compound, space group, case, method, d_max from H to its first coordination shell [Å], relative volume variation [%]
orthorhombic SiH3I, Pmn21, under an applied pressure of 3 GPa, HSE06+D3, 1.474, -28.36
orthorhombic H5NCl2, Imm2, under an applied pressure of 4 GPa, HSE06+D3, 1.330, -16.05